DFT results

formula, symmetry, case, theory, remark, result
reaction in which HF2⁻ cleaves the B–O bond of the borosilicate glass model fragment B(OH)2-OSi(OH)3 in an aqueous medium, -, "1 further explicit water, etchant at 1 mol/L, associative path", ωB97M-V/SMD//B3LYP-D4, this method missed its lab check; with so few waters the barrier may be far off, electronic part (gas phase) of the Gibbs activation barrier at 25 °C 55.4 kJ mol⁻¹; continuum solvation component of the Gibbs free energy barrier at 25 °C -8.1 kJ mol⁻¹; zero-point energy contribution to the Gibbs free energy of activation at 25 °C -1.4 kJ mol⁻¹; thermal enthalpy term ΔH‡_therm of the Gibbs energy of activation at 25 °C -0.2 kJ mol⁻¹; −TΔS‡ at 25 °C 0.7 kJ mol⁻¹
monoclinic (P21/c) HfO2 with Ba on 6.25% of the cation sites and Mo on 6.25% of the cation sites, -, "stress-free, one quasi-random Hf28Ba2Mo2O64 cell", PBEsol, not checked against measurements, calculated band gap Eg (counting any defect levels) 1.8 eV
amorphous GaZnO_x (Ga/Zn = 5/1), -, "Ga atom (bonded to 5 O; 2.11 Å from the defect) at an O vacancy holding one H (charge +1; as H on metal; the missing O was bonded to 3 Ga and 1 Zn; nearest metals Ga at 1.7 Å, Ga at 2.1 Å, Ga at 2.3 Å, Zn at 2.8 Å and Ga at 3.5 Å)", LAK on r2SCAN geometries, such values missed their lab check; a learned potential made the glass, ⁷¹Ga QCC (C_Q) 21.3 MHz
amorphous InGaO_x (In/Ga = 2/1), -, "Ga atom (bonded to 5 O; 2.06 Å from the defect) at an O vacancy with one H 4.4 Å away (charge +1; as H on metal; the missing O was bonded to 1 In and 2 Ga; the metals nearest to the vacant site are Ga at 2.1 Å, Ga at 2.5 Å, In at 2.7 Å, In at 3.1 Å and Ga at 3.2 Å)", r²SCAN, "such values missed their lab check; a learned potential made the glass; the sign means little, as η is near 1", ⁷¹Ga QCC (C_Q) -9.6 MHz; quadrupolar asymmetry 0.94
monoclinic HfO2, P21/c, "Al on Hf's site next to Al on Hf's site, in its lowest form at each charge", HSE06, not checked against measurements, "ΔEf (q = 0) at a hydrostatic volume change ΔV/V0 = -1.5% -172 meV; ΔEf (q = 0) at a hydrostatic volume change ΔV/V0 = +1.5% 148 meV; change in defect formation energy at -2% biaxial strain in the (001) plane for charge state 0 -863 meV; change in defect formation energy at +2% biaxial strain in the (001) plane for charge state 0 542 meV; change in defect formation energy at -1% strain under uniaxial stress along [100], charge state 0 -82 meV; change in defect formation energy at +1% strain under uniaxial stress along [100], charge state 0 75 meV"
amorphous phase of La2Si2O7, -, "reaction Si-O + H2S → Si-SH + H-O of one molecule with one Si-O bond, at one typical bond", r2SCAN+rVV10, "barely checked against measurements; a learned potential made the glass; probably about 0.2 eV too low, to judge by coupled cluster on molecules; the search is unsure in glasses with a metal; many such bonds gave no path; a higher saddle may lie on the way", TS energy (relative to the isolated molecule and bare glass) 2.42 eV
TaC, Fm-3m, "in tension along [110], other stresses relaxed", r²SCAN, past the first instability in r2SCAN, lateral strain normal to both the tensile axis and [001] at 10% elongation -3.1 %; lateral strain normal to both the tensile axis and [001] at 12.5% elongation -3.7 %; lateral strain normal to both the tensile axis and [001] at 15% elongation -4.3 %; lateral strain normal to both the tensile axis and [001] at 17.5% elongation -4.8 %; lateral strain normal to both the tensile axis and [001] at 20% elongation -5.4 %; lateral strain normal to both the tensile axis and [001] at 22.5% elongation -6.1 %
Be interstitial in a-TiB2, -, "geometry-optimized from the largest cavities, site average", PBEsol on r2SCAN geometries, not checked against measurements; a learned potential made the glass; the glass settled further at some sites, solution energy referenced to bulk Be -0.20 eV
bare Rh(111), -, "band of the scissor of CH2 bonded to C and Zn (one mode per cell) at the reacting site after the step ZnEt2 → ZnEt* + Et*, 1.0 nm² cell", rev-vdW-DF2, not checked against measurements; the product may have lower forms, infrared intensity per cell for polarization perpendicular to the surface 0.3 km/mol
amorphous GaZnO_x (Ga/Zn = 2/1), -, "O atom (neighbours Ga at 1.91 Å (which has 3 O), Zn at 1.94 Å (4 O), Zn at 2.11 Å (4 O), Zn at 2.13 Å (4 O); 2.37 Å from the defect) at an O vacancy (charge 0; the missing O was bonded to 2 Ga and 1 Zn; nearest metals Ga at 1.4 Å, Ga at 1.5 Å, Zn at 2.1 Å, Zn at 3.1 Å and Ga at 3.1 Å), 1 eV broadening applied, energy calibrant: measured ZnO peak", r2SCAN with a full core hole, not checked against measurements; a learned potential made the glass, "σ_peak (O K-edge absorption, 1st of 3 peaks) 1.01 Mb; maximum cross-section σ_max of O K-edge absorption peak 2 of 3 1.27 Mb; oxygen K-edge X-ray absorption cross section at peak 3 of 3 0.61 Mb"
Al-for-Ta substitution in the TiN(001)/a-Ta2O5/TiN(001) stack (excess O: 5.2 nm⁻²), -, "2.8 angstrom from the electrode's outer atomic plane at interface no. 1, bonding partners 1 N and 6 O, 8.6×10¹³ per square centimetre", r²SCAN, one site in one model, "number of electrons donated to the metal gate by the defect, Bader partitioning -0.68; d_min of the Al atom (bond to O) 1.780 Å; Bader charge of the Al atom 2.59 e"
hexagonal La2O3, P-3m1, "N on O's site next to Zr on La's site, in its lowest form at each charge", HSE06, it may have changed its form; not checked against measurements, "formation enthalpy change of the defect in charge state -2 with +2% equibiaxial strain in the (001) plane, Fermi energy at the valence-band edge -326 meV"